LAK on r²SCAN geometries run on amorphous In-Ga oxide (In:Ga = 1:2), O atom (bonded to 2 In and 1 Ga at 1.89 to 2.09 Å), defect-free, quenched sample 5 (remark: such values missed their lab check; a learned potential made the glass) finished: quadrupole coupling C_Q of ¹⁷O = 5.46 MHz
LAK on r²SCAN geometries run on amorphous indium gallium zinc oxide with an atomic ratio of In:Ga:Zn = 2:3:1, O atom (bonded to 1 In and 2 Ga; 2.86 Å from the defect) at an O vacancy with one H 2.5 Å away (charge -1; as H on metal; the missing O was bonded to 2 In, 1 Ga and 1 Zn; the metals nearest to the vacant site are In at 1.6 Å, Ga at 1.7 Å, Zn at 2.3 Å, In at 2.6 Å and In at 3.5 Å) (remark: such values missed their lab check; a learned potential made the glass; metals trap two of the electrons, and in HSE06 such forms are almost never as stable as charge +1) finished: quadrupole coupling C_Q of ¹⁷O = 4.43 MHz